Calculated properties

We ran ωB97X-D3(BJ) on the reactant complex of the gas-phase reaction HfCpCl3 + SiF(OH)(OSiH3)2 → Hf(OSiF(OSiH3)2)Cl3 + CpH (singlet; second reactant: a molecular model of a silanol beside a fluoride; surface modeled: silica) and found that its distance between the Hf and C atoms whose bond is broken in the reaction is 2.46 angstrom, its Mayer bond index of the Hf-C bond that the reaction cleaves is 1.93, its distance between the H and O atoms whose bond is broken in the reaction is 0.97 angstrom, its Mayer bond index of the H-O bond that the reaction cleaves is 0.86, its Hf-O internuclear distance for the bond formed in going from reactants to products is 2.31 angstrom and its Hf–O Mayer BO (bond made in the reaction) is 0.35.
We ran ωB97X-D3(BJ) on the gas-phase reaction Hf(CH3O)(MeCp)2(CH3) + B(OH)(OSiH3)2 → Hf(OB(OSiH3)2)(CH3O)(MeCp)(CH3) + MeCpH (second reactant: a molecular model of boron's hydroxyl; surface modeled: silica; MeCpH: 1-methylcyclopentadiene) and found that its reacting Hf-C bond length in reactant 1 is 2.50 angstrom, its MBO(Hf–C) for the reacting bond in the first reactant is 1.63, its Hirshfeld charge q_Hf in reactant 1 is 0.56 e, its r(H-O) for the reacting bond of reactant 2 is 0.96 angstrom and its Mayer bond order of the second reactant's reacting hydrogen–oxygen bond is 0.91.